First-principles data

Al2Ca (space group Fd-3m, No. 227) by RPBE + defect scattering theory (remark: not checked against measurements; this defect holds the excess only above a site fraction of about 9e-08 at 400 °C) => Δρ_0 per at.% excess Ca, Ca_Al antisite-compensated, dilute limit 15.6 μΩ·cm